Calculated properties

crystal	space group	system	functional	V/N [Å³/atom]
Mo₂S₂SeTe₅W₂	Cm	ε_biax = +3% in the (001) plane	rev-vdW-DF2	24.3
MoPdTaTi	P4mm	-	PBEsol	15.8